DFT results

ZrHf2S4Se2 (P-3m1) / MGGAC / calculated Eg^dir: 1.598 eV
ordered SnW0.5Mo0.5S4 (P3m1), -1% uniaxial strain parallel to [1-100] / HSE06+D3(BJ) / calculated Eg^dir: 1.254 eV